Computed values

formula  system  theory  remark  binding energy of H and F relative to the free atoms (positive = bound), charge +1 in initial and final configurations [eV]  binding energy of H and F relative to the free atoms (positive = bound), charge 0 in initial and final configurations [eV]  binding energy of H and F relative to the free atoms (positive = bound), charge -1 in initial and final configurations [eV]  binding energy (positive if bound) relative to a free H atom and a free F atom (Fermi level at the VBM of Si) [eV]  binding energy (positive if bound) relative to a free H atom and a free F atom (Fermi level at mid-gap of Si) [eV]  binding energy (positive if bound) relative to a free H atom and a free F atom (Fermi level at the CBM of Si) [eV]
an N vacancy with added H and F near the interface of Si3N4 on Si(001)  0.1 Å into the Si from interface 1  HISS  one site in one model; not checked against measurements  9.09  8.79  8.31  9.09  8.92  8.55